Calculated properties

compound	symmetry	system	theory	remark	calculated VBM–CBM gap [eV]	experiment
K2BaTa2O7	I4/mmm, tetragonal	using the K2SrTa2O7 cell parameters	DD-RSH-CAM	-	5.09	-
Bi2Si3O9	P6_3/m, hexagonal	-	evGW0@PBEsol	-	5.66	-
Si	Ia-3, cubic	uniaxial strain ε = +3% along [110]	DFT (LDA)	-	0.00	unstrained Si (BC8, Ia-3): band gap = 0.03 eV (direct)
K4AuCuAsP	Cm, monoclinic	under an applied pressure of 3 GPa	DFT-HSE06	-	1.72	-
Zr2O	P-3m1	-	vdW-DF-cx	-	0.00	-
Al3N2Sb	Immm, orthorhombic	-	DFT-HSE06	-	0.00	-
Ti3AlC2 MAX phase	-	-1% biaxial strain parallel to (11-20)	TM	-	0.00	unstrained Ti3AlC2 (MAX phase, P63/mmc): band gap = 0 eV (a metal, no gap)
PdFe2Te4	C2/m, monoclinic	++−− spin pattern	SOGGA11	-	0.00	-
C8H8BrNS2	P21	-	rVV10	-	1.42	-
VNi	P4/mmm, tetragonal	uniaxial strain ε = -0.5% along [001]	TM	-	0.00	-
Cs2LiInCl6	Fm-3m, cubic	using the Cs2LiFeCl6 cell parameters	DFT-HSE06	-	4.40	-
CdSnBi2	Pmmn, orthorhombic	-	DFT-PBEsol	-	0.00	-
C10H10Br4N2Zn	P2_1/c, monoclinic	using the C10H10Cl4N2Zn cell parameters	PBEsol+D3	-	1.63	-
C2H8ClN5O	P-1, triclinic	under an applied pressure of 2 GPa	HSE06+D3	-	5.75	-
SrAuZn2Ga	I4mm, tetragonal	-	DFT-HSE06	-	0.00	-
CsH	Fm-3m, cubic	using the RbH cell parameters	HSE06@PBE	-	2.91	-
Sc4AsTeSeS	Imma	Imma order with 50% unlike pairs	BEEF-vdW	-	0.00	-
Hf5SSe4Te5	P3m1	-	N12	-	0.00	-
Ba2CoZnO2S2	P3m1, trigonal	-	HSEsol	-	2.88	-
NiAg2Mn2O6	R3, rhombohedral	under an applied pressure of 2 GPa	rMS-RPBEl	-	1.39	-
Li2CaNb2O7	I4/mmm	-	DFT-HSE06	-	2.93	-
ordered Cd0.25Hg0.75S	Pc, monoclinic	-	revPBE0	-	1.52	-
Sc5AgAu4	P4/mmm, tetragonal	-	AM05	-	0.00	-
TiAu4	Pnma	+0.75% biaxial strain in the (001) plane	DFT-HSE06	-	0.00	-
C18H16N2O4	P-1, triclinic	under an applied pressure of 1.5 GPa	EV93	-	2.55	-
BaCaRuBO6	F-43m, cubic	-	r²SCAN+SOC	not the ground state	0.21	-
V5Al2C3	R-3m, rhombohedral	under +3% shear between [1-100] and [11-20]	r²SCAN+D3(BJ)-ATM	-	0.00	-
SiBi4Te7	P-3m1	at 4 GPa	DFT-HSE06	-	0.60	-
Pt2FeNi2Si2	C2/m, monoclinic	spin-parallel state	LDA (VWN)	-	0.00	-
Mn2FeCoP4	I-4	-	WC	-	0.00	-
Nb2Pd4InGa	Pmmm, orthorhombic	under +2.25% shear between [001] and [100]	DFT-HSE06	-	0.00	-
LaMnNP	P4/nmm	-	DFT-HSE06	-	0.00	-